DFT results

r2SCAN+rVV10 with HSE06 band edges gives K_In in InAs (indium arsenide) (remark: a further charge may be stable; this method missed its lab check) an only stable charge state q of 0.00 e.

r2SCAN-D4//ωB97X-D3(BJ) gives the removal of CN from gaseous CF3CN to leave CF3 (parent molecule: trifluoroacetonitrile) (remark: not checked against measurements) a BDE(0 K) of 4.62 eV.

RPBE on rescaled r2SCAN geometries gives O trapped at a vacancy of Al in PtAl2 in Fm-3m (O next to 3 Al, one Pt atom moved from its own site to a site of Al) (remark: not checked against measurements; a lower, broken-up form of the interstitial isn't counted) an E_b of interstitial O to the vacancy (no ZPE, E_b > 0 for attraction) of 0.79 eV and a zero-point-corrected vacancy binding energy E_bind of interstitial O (ZPE from r2SCAN, positive when binding is favorable) of 0.79 eV.

LAK on r2SCAN geometries gives an O atom (bonded to 4 Zn at 1.89 to 2.10 Å) in amorphous InGaZnO4 quenched at 3 K/ps (defect-free quenched configuration #5) (remark: such values missed their lab check; a learned potential made the glass) a ¹⁷O quadrupole coupling constant (C_Q) of -1.67 MHz.